{"compound": "a-InGaZnO (In:Ga:Zn = 1:3:2)", "system": "O atom (bonded to 3 Ga and 1 Zn; 3.44 Å from the defect) at an O vacancy holding two H (charge +2; as one H on metal and a hydroxyl; the missing O was bonded to 2 Ga and 1 Zn; nearest metals Ga at 1.7 Å, Zn at 1.9 Å, Ga at 2.5 Å, Ga at 3.1 Å and In at 3.5 Å)", "method": "r2SCAN", "remark": "not checked against measurements; a learned potential made the glass; without the cell's charged background, about 0.2 eV higher per unit of positive charge; with the core hole its sign may differ", "initial-state O 1s core-level shift (CLS) from the mean O binding energy in the defect-free film [eV]": 0.20, "initial-state O 1s core-level binding energy shift relative to the same atom in the defect-free structure [eV]": 0.01}
{"compound": "wurtzite Al0.67Sc0.33N with Si on 2.08% of the cation sites and C on 2.08% of the anion sites", "system": "stress-free, one quasi-random Al31Sc16SiCN47 cell", "method": "HSE06", "remark": "the same calculation in r2SCAN+rVV10 missed its lab check", "thickness coupling coefficient kt² [%]": 21.2}